Computed values

Calculations on a surface Ti atom (bonded to 4 O, and to 2 F of the adsorbate; 1.6 Å below the adsorbate-free surface's top heavy atom) beside reacted NF3 (split into NO (with O from the slab, with no bond to the surface) and 3 × F (on Ti)) on hydroxyl-covered anatase TiO₂(001) with a terminal OH density of 4.7 × 10¹⁴ cm⁻² (coverage 0.78 × 10¹⁴ cm⁻²) with HSE06 ΔSCF on r²SCAN+rVV10 geometries (remark: its lab check passed, but had no case like this; the real surface's full reconstruction is left out; its calibration, in a metal, may not carry over; other products may be lower; less sure for a transition metal in a compound) yield a core-level Ti 2p3/2 binding energy (from the vacuum level of the adsorbate-free surface, calibrated to one measured line) of 463.96 eV.
Calculations on a surface Ti atom (bonded to 7 Si, and to C of the adsorbate; level with the adsorbate-free surface's top heavy atom) beside intact adsorbed BMe3 on bare C54-phase TiSi₂(001) (coverage 0.64 × 10¹⁴ cm⁻²) with RPBE ΔSCF on r²SCAN+rVV10 geometries (remark: its lab check passed, but had no case like this; the thin slab distorts; the surface is metastable, as it has a lower form; its calibration, in a metal, may not carry over; a bond of the surface opens) yield a core-level Ti 2p3/2 binding energy (from the Fermi level, calibrated to one measured line) of 453.95 eV.
Calculations on a surface Ti atom (bonded to 5 N, and to F of the adsorbate; 0.1 Å below the adsorbate-free surface's top heavy atom) beside intact adsorbed CH3F on bare TiN(100) (coverage 0.86 per nm²) with r²SCAN ΔSCF on r²SCAN+rVV10 geometries (remark: its lab check passed, but had no case like this; its calibration, in a metal, may not carry over) yield a core-level Ti 2p3/2 binding energy (from the Fermi level, calibrated to one measured line) of 454.86 eV.
Calculations on a Ti atom (bonded to 1 O at 2.15 Å, 1 C at 2.15 Å, 1 B at 2.23 Å and 2 Al at 2.78 to 2.88 Å; bonded to the added B; in the electrode's outer plane) at interstitial B (0.6 Å outside the electrode's outer plane) in a stack of monoclinic-phase HfO₂(001) capacitor with Ti₃AlC(001) electrodes with PBEsol ΔSCF on r²SCAN geometries (remark: atoms' shifts narrowly missed their lab check; one small model of the interface; the stack's own moments are left out) yield a core-level Ti 2p3/2 binding energy (from the Fermi level, calibrated to one measured line) of 454.83 eV, a core-level Ti 2p binding-energy shift (relative to the mean line inside the electrode without the defect) of 0.25 eV, an initial-state part of the Ti 2p shift (relative to the mean line inside the electrode without the defect) of 0.29 eV and a final-state (screening) part of the Ti 2p shift (relative to the mean line inside the electrode without the defect) of -0.04 eV.
With RPBE ΔSCF on r²SCAN+rVV10 geometries, we obtain for a surface Ti atom (bonded to 9 Ti, and to Cl and Si of the adsorbate; 0.1 Å above the adsorbate-free surface's top heavy atom) beside reacted SiMe3Cl (split into C3H7Si (on Ti), 2 × H (on Ti) and Cl (on Ti)) on adsorbate-free Ti(0001) (coverage 0.84 × 10¹⁴ cm⁻²) (remark: its lab check passed, but had no case like this; other products may be lower) a core-level Ti 2p3/2 binding energy (from the Fermi level, calibrated to one measured line) of 453.83 eV and a core-level Ti 2p3/2 binding-energy shift (relative to the substrate's own line) of 0.09 eV.
With r²SCAN ΔSCF, we obtain for a Ti atom (bonded to 6 N at 1.72 to 2.54 Å; bonded to the added N; 0.4 Å outside the electrode's outer plane against the amorphous SiO2) at N on O's site (2.1 Å into the amorphous SiO2 from the electrode's outer plane) in a stack of a-HfO₂ and a-SiO₂ between two TiN(001) electrodes (+1.7 O/nm²) (remark: atoms' shifts narrowly missed their lab check; one small model of the interface; the stack has a lower, rebuilt form) a core-level Ti 2p3/2 binding energy (from the Fermi level, calibrated to one measured line) of 455.38 eV and a core-level Ti 2p binding-energy shift (relative to the mean line inside the electrode without the defect) of 0.25 eV.